Y<sub>3</sub>PdCd<sub>3</sub>Ge<sub>2</sub> in #189 | r2SCAN | maximum ρλ over the transport axes: 53.6 ×10⁻¹⁶ Ω m²
Ni<sub>5</sub>IrZn<sub>6</sub> in #65 | r2SCAN | maximum ρλ over the transport axes: 12.8 ×10⁻¹⁶ Ω m²
Ga<sub>6</sub>AlSn in #123 | r2SCAN | maximum ρλ over the transport axes: 9.10 ×10⁻¹⁶ Ω m²
CoNi<sub>3</sub>Rh<sub>3</sub> in #176 | r2SCAN | maximum ρλ over the transport axes: 11.6 ×10⁻¹⁶ Ω m² | transport spin polarisation: 42 %
Y<sub>3</sub>NiPt<sub>2</sub>Pb<sub>3</sub> in #189 | r2SCAN | maximum ρλ over the transport axes: 44.0 ×10⁻¹⁶ Ω m²
La<sub>8</sub>PdGa<sub>2</sub> in #12 | r2SCAN | maximum ρλ over the transport axes: 43.6 ×10⁻¹⁶ Ω m²
La<sub>2</sub>PdPt<sub>3</sub>Ga<sub>2</sub> in #156 | r2SCAN | maximum ρλ over the transport axes: 22.7 ×10⁻¹⁶ Ω m²
Sr2Zn4In3Al in P-4m2 | r2SCAN | maximum ρλ over the transport axes: 18.6 ×10⁻¹⁶ Ω m²
Ca<sub>5</sub>Mg in #123 | r2SCAN | maximum ρλ over the transport axes: 16.8 ×10⁻¹⁶ Ω m²
MgCo4B4 in Cmme | r2SCAN | maximum ρλ over the transport axes: 60.0 ×10⁻¹⁶ Ω m²
Mn<sub>2</sub>CrGeSe<sub>6</sub> in #146 | r2SCAN | maximum ρλ over the transport axes: 56.7 ×10⁻¹⁶ Ω m² | transport spin polarisation: 44 %
UFeAs<sub>2</sub> in #129 | r2SCAN | maximum ρλ over the transport axes: 524 ×10⁻¹⁶ Ω m²